gas-phase dissociation ZnH(NEt2) → Zn(NEt2) + H | PBE0-D3(BJ)//ωB97X-D3(BJ) (remark: not checked against measurements) | bond dissociation energy at 0 K 3.38 eV
gas-phase dissociation SnEt4 → SnEt3 + C2H5 | PBE0-D3(BJ)//ωB97X-D3(BJ) (remark: not checked against measurements) | bond dissociation energy at 0 K 2.64 eV
the gas-phase dissociation Ga(SiH3)2 → Ga(SiH3) + SiH3 | r2SCAN-D4//ωB97X-D3(BJ) (remark: not checked against measurements) | bond dissociation energy at 0 K 1.56 eV
cleavage of the BCl(NSi₂H₆)–Cl bond in gas-phase BCl₂(NSi₂H₆) | B2GP-PLYP-D3(BJ)//ωB97X-D3(BJ) (remark: not checked against measurements) | bond dissociation energy at 0 K 5.05 eV
the gas-phase dissociation SiF2BrI → SiF2Br + I | PBE0-D3(BJ)//ωB97X-D3(BJ) (remark: not checked against measurements) | bond dissociation energy at 0 K 3.20 eV
GeH₂ + C₂H₄ dissociation channel of the isolated GeH₂(C₂H₄) molecule | CCSD(T)//ωB97X-D3(BJ) (remark: not checked against measurements) | bond dissociation energy at 0 K 0.70 eV
gas-phase dissociation CF2=C=CF2 → C3F3 + F, parent molecule: tetrafluoroallene | CCSD(T)//ωB97X-D3(BJ) (remark: not checked against measurements) | bond dissociation energy at 0 K 5.05 eV
cleavage of the CoCl–F bond in gas-phase CoFCl | r2SCAN-D4//ωB97X-D3(BJ) (remark: not checked against measurements) | bond dissociation energy at 0 K 5.06 eV
TiF(OH) + OH dissociation channel of the isolated TiF(OH)₂ molecule | CCSD(T)//ωB97X-D3(BJ) (remark: not checked against measurements) | bond dissociation energy at 0 K 5.31 eV
Zr + F dissociation channel of the isolated ZrF molecule | ωB97M-V//ωB97X-D3(BJ) (remark: not checked against measurements; a ground state's spin is unsure; an atom's spin-orbit lowering may be too small) | bond dissociation energy at 0 K 6.36 eV
gas-phase dissociation MoO2(acac)2 → MoO(acac)2 + O, acac: acetylacetonato | PBE0-D3(BJ)//ωB97X-D3(BJ) (remark: not checked against measurements) | bond dissociation energy at 0 K 5.25 eV
the gas-phase dissociation BCl(NMe3) → B(NMe3) + Cl | CCSD(T)//ωB97X-D3(BJ) (remark: not checked against measurements) | bond dissociation energy at 0 K 4.84 eV
gas-phase dissociation SnMe2(tBu) → SnMe(tBu) + CH3 | PBE0-D3(BJ)//ωB97X-D3(BJ) (remark: not checked against measurements) | bond dissociation energy at 0 K 1.76 eV
cleavage of the Ir(O)H–O bond in gas-phase IrO₂H | CCSD(T)//ωB97X-D3(BJ) (remark: not checked against measurements; some of this molecule's thresholds have a large triples correction) | bond dissociation energy at 0 K 6.12 eV
gas-phase dissociation SiMeBr3 → SiBr3 + CH3 | ωB97M-V//ωB97X-D3(BJ) (remark: not checked against measurements) | bond dissociation energy at 0 K 3.91 eV
gas-phase dissociation Ru(EtCp)Et(CO) → Ru(EtCp)Et + CO | r2SCAN-D4//ωB97X-D3(BJ) (remark: not checked against measurements) | bond dissociation energy at 0 K 2.56 eV
MnCl(CO)₂ + CO dissociation channel of the isolated MnCl(CO)₃ molecule | r2SCAN-D4//ωB97X-D3(BJ) (remark: not checked against measurements) | bond dissociation energy at 0 K 1.68 eV
gas-phase dissociation Ru(allyl)I(CO)3 → Ru(allyl)I(CO)2 + CO | B2GP-PLYP-D3(BJ)//ωB97X-D3(BJ) (remark: not checked against measurements) | bond dissociation energy at 0 K 1.56 eV
the gas-phase dissociation C6H5I → C6H4I (SMILES Ic1[c]cccc1) + H, parent molecule: iodobenzene | r2SCAN-D4//ωB97X-D3(BJ) (remark: not checked against measurements) | bond dissociation energy at 0 K 4.58 eV
the gas-phase dissociation TiCl3(NEt2) → TiCl2(NEt2) + Cl | PBE0-D3(BJ)//ωB97X-D3(BJ) (remark: not checked against measurements) | bond dissociation energy at 0 K 4.12 eV
gas-phase dissociation Sb(OEt)2 → Sb(OEt) + OEt | PBE0-D3(BJ)//ωB97X-D3(BJ) (remark: not checked against measurements; a structure keeps a stray imaginary mode) | bond dissociation energy at 0 K 2.68 eV
SnCl₃ + NC₄H₈ dissociation channel of the isolated SnCl₃(NC₄H₈) molecule, ligand: pyrrolidino | r2SCAN-D4//ωB97X-D3(BJ) (remark: not checked against measurements) | bond dissociation energy at 0 K 2.15 eV
gas-phase dissociation SnMe3(NHMe) → SnMe3 + NHMe | ωB97M-V//ωB97X-D3(BJ) (remark: not checked against measurements) | bond dissociation energy at 0 K 2.96 eV
the gas-phase dissociation TeH(SiMe3) → TeH + SiMe3 | PBE0-D3(BJ)//ωB97X-D3(BJ) (remark: not checked against measurements) | bond dissociation energy at 0 K 2.89 eV